Simulation summary

regular Si-Si bond with added H and F near the interface of Si4O5N2 on Si(001), at a depth of 1.0 Å in the Si from interface 1
functional: r²SCAN
remark: one site in one model; one charge is only metastable; its rebonding leaves an atom further out short of a bond; the defect moves or rebonds away from this site; the same calculation in HSE06 missed its lab check
energy of the +1/0 charge transition level above the valence-band maximum of silicon: -0.80 eV

an O vacancy with 2 N in place of 2 O beside it near the interface of HfO2 on Si(001), 0.3 Å into the amorphous HfO2 from interface 1, the upper (001) face of Si against HfO2
functional: TASK
remark: one site in one model; a metastable level in HSE06; includes a wider rearrangement of the stack; its rebonding leaves an atom further out short of a bond; the same calculation in HSE06 missed its lab check
energy of the -1/-2 charge transition level above the valence-band maximum of silicon: 0.66 eV

an O dangling bond (backed by one Si) near the interface of SiO2 on Si(111), 4.2 Å into the amorphous SiO2 from interface 1
functional: HISS
remark: one site in one model; the defect moves or rebonds away from this site; its rebonding leaves an atom further out short of a bond; the same calculation in HSE06 missed its lab check
energy of the +1/0 charge transition level above the valence-band maximum of silicon: 0.32 eV